Computed values

We ran HSE06 on Mg2AuRh in Fm-3m, No. 225 and found that its calculated VBM–CBM gap is 0.00 eV.
When AcCuF6 in C2/m, No. 12 (at 7.5 GPa) is calculated with r²SCAN+rVV10, the magnetic moment is 0.00 μ_B/atom.
When LaYTl2Te4 in P2/m, No. 10 is calculated with LDA, the hole conductivity effective mass (directional harmonic mean) is 0.245 mₑ.
When Cd2GeSiAs4 in I-4 is calculated with PET-MAD-S 1.6 (machine-learned potential) (remark: without LO-TO splitting), the maximum zone-center phonon frequency (no LO-TO splitting) is 371 cm⁻¹.
When Na2InPS4 in I-42m, No. 121 is calculated with HSE06, the CBM effective mass is 0.54 mₑ.
When OsGaTl in I4mm, No. 107 is calculated with mTASK, the electronic DOS in a window of about ±0.2 eV centered on the Fermi energy is 0.171 states/eV per atom and the average vF is 5.352 10⁵ m/s.
We ran PBEsol on InAl2NAs2 in P3m1 and found that its lowest zone-centre optic mode frequency (negative when imaginary) is 52.16 cm⁻¹.
We ran vdW-DF-cx on Zr2PdNiZn2In2 in P-4m2 and found that its electronic DOS in a window of about ±0.2 eV centered on the Fermi energy is 0.381 states/eV per atom.